DFT results

Crystal & System & Functional & Remark & Change in adsorption energy from the clean surface (positive if weaker) [eV] \\
\hline
atomic I adsorbed on Si-terminated tetragonal MoSi2(112) precovered with 3.6 (Cp) per nm² & simulation cell of 1.65 nm² in the surface plane & RPBE//rev-vdW-DF2 & the same calculation in rev-vdW-DF2 missed its lab check on clean surfaces; the search may have missed a lower arrangement of the layer; the clean surface's cell may differ in width & 1.08 \\
CHOH adsorbed on Rh(111) precovered with 1.3 hfac per nm² & 1.57 nm² cell, hfac: hexafluoroacetylacetonate & r2SCAN+rVV10//rev-vdW-DF2 & the same calculation in rev-vdW-DF2 missed its lab check on clean surfaces; the slab's lower magnetic state isn't used; the clean surface's cell may differ in width & -0.28 \\
Ir(cod)Cp adsorbed on Ir(211) precovered with 7.7 O per nm² & 1.82 nm² cell, cod: 1,5-cyclooctadiene & r2SCAN+rVV10//rev-vdW-DF2 & the same calculation in rev-vdW-DF2 missed its lab check on clean surfaces; it binds differently on the clean surface & 2.24 \\
CH$_3$ adsorbed on the (10$\bar{1}$5) surface of ruthenium precovered with 1.2 dmpd per nm² & 1.69 nm² cell, dmpd: 2,4-dimethylpentadienyl & optB88-vdW//rev-vdW-DF2 & the same calculation in rev-vdW-DF2 missed its lab check on clean surfaces; the clean surface's cell may differ in width & 0.05 \\